First-principles data

At the transition-state theory on RPBE with r2SCAN+rVV10's prefactor level, a single Pd adatom at a close-packed step on vicinal Ir(100) (remark: the same calculation in r2SCAN+rVV10 missed its lab check on barriers) shows a Γ_hop per path on the terrace at 25 °C of 0.56 s⁻¹, a Γ_hop per path on the terrace at 100 °C of 200 s⁻¹, a Γ_hop per path on the terrace at 250 °C of 160000 s⁻¹ and a Γ_hop per path on the terrace at 400 °C of 6.8e+06 s⁻¹. At the transition-state theory on r2SCAN+rVV10 with PBEsol's prefactor level, an isolated Sn adatom at the B-type step (triangular microfacet) on Pd(111) (remark: this method missed its lab check on barriers; the slab's magnetism may be an artefact) shows a Γ_hop per path on the terrace at 25 °C of 6.7e+09 s⁻¹, a Γ_hop per path on the terrace at 100 °C of 2.1e+10 s⁻¹ and a Γ_hop per path on the terrace at 250 °C of 7.4e+10 s⁻¹. At the transition-state theory on PBEsol with r2SCAN+rVV10's prefactor level, a single Ir adatom at a close-packed step on vicinal W(110) (remark: the same calculation in r2SCAN+rVV10 missed its lab check on barriers) shows a Γ_hop per path on the terrace at 25 °C of 1.8e-05 s⁻¹ and a Γ_hop per path on the terrace at 100 °C of 0.041 s⁻¹. At the transition-state theory on RPBE with r2SCAN+rVV10's prefactor level, a single In adatom at a close-packed step on vicinal Pt(100) (remark: the same calculation in r2SCAN+rVV10 missed its lab check on barriers) shows a Γ_hop per path on the terrace at 25 °C of 190000 s⁻¹, a Γ_hop per path on the terrace at 100 °C of 5.6e+06 s⁻¹, a Γ_hop per path on the terrace at 250 °C of 2.7e+08 s⁻¹ and a Γ_hop per path on the terrace at 400 °C of 2.3e+09 s⁻¹.